Within WC, PdPtTa6 [Pm-3, No. 200] (remark: doubtful: it includes the strain energy of another functional's geometry) is found to have an energy of mixing from Ta3Pt and Ta3Pd in the Pm-3n structure of -1.810 meV/atom.